DFT results

formula & symmetry & method & ρ [g/cc] & decomposition energy (negative if stable) [meV/atom] & cohesion energy [eV/atom] \\
\hline
Mg$_2$SnCN$_4$ & P-3m1, #164 & r2SCAN & 4.48 & 38 & 4.77 \\